{"formula": "Co8ZnZr3", "sg": "R3m, No. 160", "xc": "r2SCAN", "plasma energy ħω_p [eV]": 2.75, "rms band velocity at the Fermi level [×10⁵ m/s]": 1.95, "λ × ρ_0 [×10⁻¹⁶ Ω m²]": 16.5, "smallest intraband plasma frequency [eV]": 2.67, "Drude plasma energy (maximum over directions) [eV]": 2.79, "resistivity–mean free path product along the best axis [×10⁻¹⁶ Ω m²]": 16.1}
{"formula": "AuCo4Ti5", "sg": "P4/mmm, No. 123", "xc": "r2SCAN", "plasma energy ħω_p [eV]": 3.59, "rms band velocity at the Fermi level [×10⁵ m/s]": 3.28, "λ × ρ_0 [×10⁻¹⁶ Ω m²]": 13.7, "smallest intraband plasma frequency [eV]": 2.82, "Drude plasma energy (maximum over directions) [eV]": 3.92, "resistivity–mean free path product along the best axis [×10⁻¹⁶ Ω m²]": 11.2}
{"formula": "ZrTiGa6", "sg": "P4/mmm", "xc": "r2SCAN", "plasma energy ħω_p [eV]": 6.74, "rms band velocity at the Fermi level [×10⁵ m/s]": 7.97, "λ × ρ_0 [×10⁻¹⁶ Ω m²]": 9.27, "smallest intraband plasma frequency [eV]": 6.73, "Drude plasma energy (maximum over directions) [eV]": 6.75, "resistivity–mean free path product along the best axis [×10⁻¹⁶ Ω m²]": 9.15}
{"formula": "MoPt5", "sg": "Cmmm, No. 65", "xc": "r2SCAN", "plasma energy ħω_p [eV]": 4.62, "rms band velocity at the Fermi level [×10⁵ m/s]": 3.62, "λ × ρ_0 [×10⁻¹⁶ Ω m²]": 9.20, "smallest intraband plasma frequency [eV]": 3.54, "Drude plasma energy (maximum over directions) [eV]": 5.13, "resistivity–mean free path product along the best axis [×10⁻¹⁶ Ω m²]": 7.46}
{"formula": "Mo4Ti4V3", "sg": "C2/m, No. 12", "xc": "r2SCAN", "plasma energy ħω_p [eV]": 3.21, "rms band velocity at the Fermi level [×10⁵ m/s]": 2.56, "λ × ρ_0 [×10⁻¹⁶ Ω m²]": 13.6, "smallest intraband plasma frequency [eV]": 2.17, "Drude plasma energy (maximum over directions) [eV]": 4.25, "resistivity–mean free path product along the best axis [×10⁻¹⁶ Ω m²]": 8.19}
{"formula": "Zr3PdPt2In2Ga", "sg": "Amm2", "xc": "r2SCAN", "plasma energy ħω_p [eV]": 2.84, "rms band velocity at the Fermi level [×10⁵ m/s]": 4.79, "λ × ρ_0 [×10⁻¹⁶ Ω m²]": 29.4, "smallest intraband plasma frequency [eV]": 0.84, "Drude plasma energy (maximum over directions) [eV]": 4.77, "resistivity–mean free path product along the best axis [×10⁻¹⁶ Ω m²]": 10.5}
{"formula": "BaMgGa2Al", "sg": "I-4m2", "xc": "r2SCAN", "plasma energy ħω_p [eV]": 4.02, "rms band velocity at the Fermi level [×10⁵ m/s]": 6.67, "λ × ρ_0 [×10⁻¹⁶ Ω m²]": 21.4, "smallest intraband plasma frequency [eV]": 2.97, "Drude plasma energy (maximum over directions) [eV]": 4.45, "resistivity–mean free path product along the best axis [×10⁻¹⁶ Ω m²]": 18.1}
{"formula": "As2Ni4Zr", "sg": "P42/mnm, No. 136", "xc": "r2SCAN", "plasma energy ħω_p [eV]": 3.20, "rms band velocity at the Fermi level [×10⁵ m/s]": 2.66, "λ × ρ_0 [×10⁻¹⁶ Ω m²]": 14.0, "smallest intraband plasma frequency [eV]": 2.92, "Drude plasma energy (maximum over directions) [eV]": 3.70, "resistivity–mean free path product along the best axis [×10⁻¹⁶ Ω m²]": 10.3}
{"formula": "Sc13In2", "sg": "P-1", "xc": "r2SCAN", "plasma energy ħω_p [eV]": 1.22, "rms band velocity at the Fermi level [×10⁵ m/s]": 1.25, "λ × ρ_0 [×10⁻¹⁶ Ω m²]": 44.5, "smallest intraband plasma frequency [eV]": 1.13, "Drude plasma energy (maximum over directions) [eV]": 1.31, "resistivity–mean free path product along the best axis [×10⁻¹⁶ Ω m²]": 38.5}
{"formula": "Ga2RuSrZn", "sg": "P4/mmm, No. 123", "xc": "r2SCAN", "plasma energy ħω_p [eV]": 3.06, "rms band velocity at the Fermi level [×10⁵ m/s]": 5.34, "λ × ρ_0 [×10⁻¹⁶ Ω m²]": 32.3, "smallest intraband plasma frequency [eV]": 2.90, "Drude plasma energy (maximum over directions) [eV]": 3.14, "resistivity–mean free path product along the best axis [×10⁻¹⁶ Ω m²]": 31.2}
{"formula": "Ag8AuZn2", "sg": "C2/m, No. 12", "xc": "r2SCAN", "plasma energy ħω_p [eV]": 7.92, "rms band velocity at the Fermi level [×10⁵ m/s]": 12.5, "λ × ρ_0 [×10⁻¹⁶ Ω m²]": 10.2, "smallest intraband plasma frequency [eV]": 7.36, "Drude plasma energy (maximum over directions) [eV]": 8.29, "resistivity–mean free path product along the best axis [×10⁻¹⁶ Ω m²]": 9.55}
{"formula": "PtZnAl2", "sg": "Cmcm", "xc": "r2SCAN", "plasma energy ħω_p [eV]": 5.36, "rms band velocity at the Fermi level [×10⁵ m/s]": 8.91, "λ × ρ_0 [×10⁻¹⁶ Ω m²]": 16.2, "smallest intraband plasma frequency [eV]": 4.83, "Drude plasma energy (maximum over directions) [eV]": 6.11, "resistivity–mean free path product along the best axis [×10⁻¹⁶ Ω m²]": 13.3}